DFT results

Ta2O5 (Cmmm) by DFT-HSE06 → calculated E_g 3.6 eV [measured: Ta2O5 (phase not stated): band gap 3.9 eV]